{"formula": "ordered SrSe0.5Te0.5", "sg": "R3m, No. 160", "xc": "PBEsol", "lowest optical phonon at the zone centre (negative if imaginary) [cm⁻¹]": 86.90, "mean lattice thermal conductivity at 300 K [W/(m K)]": 3.894, "lattice thermal conductivity across the c axis at 300 K [W/(m K)]": 3.809, "lattice thermal conductivity along the c axis at 300 K [W/(m K)]": 4.066, "mean lattice thermal conductivity at 300 K with a single isotope of each element [W/(m K)]": 3.979}